Task: estimate the r2SCAN+U result for Ac2MgMoO6 (P-1).
Answer: nearest-neighbour bond length d(Mo–O) 2.01 Å, nearest-neighbour bond length d(Mg–O) 2.06 Å and nearest-neighbour bond length d(Ac–O) 2.53 Å

Task: estimate the r²SCAN result for Ca2Pt4CuSb3 (P-4m2).
Answer: mean Bader atomic volume of calcium 14.5 Å^3, mean Bader atomic volume of platinum 25.5 Å^3, mean Bader atomic volume of copper 14.8 Å^3 and mean Bader atomic volume of antimony 22.2 Å^3

Q: What does r²SCAN give for CsRu₂As₂ (I4/mmm, No. 139)?
A: The unscreened free-electron (Drude) plasma energy is 3.03 eV, the minimum unscreened plasma energy over polarizations is 1.39 eV, the lowest bulk plasmon energy is 13.82 eV, the α_s (opaque sample) is 61 %, the daylight transmission at 10 nm thickness is 31 % and the hyperbolic bandwidth is 0.00 eV.

Task: estimate the r²SCAN result for LaAu₈Bi₃ (R3m, No. 160).
Answer: average interband contribution to Im(ε) in the 800–2500 nm range 44

Q: What does r2SCAN+rVV10 give for KGeVTe3 (P21/m)?
A: The avg. spin mag. moment per V (own + induced) is 2 μB.

Q: What does r²SCAN give for Ca₈Pt₂Si (Cm, No. 8)?
A: The worst-axis ρ_0λ is 104 ×10⁻¹⁶ Ω m².

Q: What does r²SCAN give for wurtz-stannite Cu₂CdSnS₄?
A: The mean atomic volume is 21.2 Å³/atom.

Q: What does r2SCAN+rVV10 give for CrSeCl (P3m1, No. 156)?
A: The Cr atomic magnetic moment μ(Cr) is 2.93 μB and the Se atomic magnetic moment μ(Se) is -0.18 μB.

Q: What does r2SCAN+rVV10 give for RbTlSnS₃ (Cmcm, No. 63)?
A: The DOS effective mass m_d* of the conduction band is 0.87 m₀, the N_C (300 K) is 2e+19 per cm³, the energy separation to the next conduction band is 0.00 eV, the effective mass of holes is 1.3 m₀, the density-of-states mass m_d* for holes is 4.7 m₀ and the N_v at room temperature is 2.6e+20 per cm³.

Q: What does r²SCAN give for the 119Sn Mössbauer effect in ZnSn (P6₃/mmc, No. 194)?
A: The Sn isomer shift δ (vs. CaSnO₃ or SnO₂) is 2.51 mm/s, the nuclear quadrupole splitting of Sn is -0.35 mm/s, the V_zz(Sn) is 4.25 ×10²¹ V/m² and the asymmetry parameter η of the Sn EFG tensor is 0.00.

Q: What does r²SCAN give for HfZrPd₄Al₂ (P6̄m2, No. 187)?
A: The density of electronic states at ε_F is 0.63 per eV per atom.

Task: estimate the r²SCAN result for Y3RhPd2 (Cmmm).
Answer: small-sphere absorption in water over the 400–700 nm range 29 μm²/μm³ and small-sphere absorption in water over the 700–1350 nm range 7.0 μm²/μm³

Q: What does HSE06 give for Li₃SrVN₃ (R3̄, No. 148)?
A: The calculated smallest direct band-gap energy E_g,dir is 3.47 eV and the calculated E_g (with SOC) is 3.47 eV.

Task: estimate the r²SCAN result for LaPt₄Si (Cmcm, No. 63).
Answer: average interband contribution to Im(ε) in the 800–2500 nm range 40

Task: estimate the r²SCAN result for Pt₁₂AlSn₃ (P4/mmm, No. 123).
Answer: E_f -0.48 eV per atom

Task: estimate the r2SCAN+rVV10 result for Ba₂MnSe₃ (Cmcm, No. 63) (remark: elastically unstable).
Answer: crystal density 4.87 g/cm3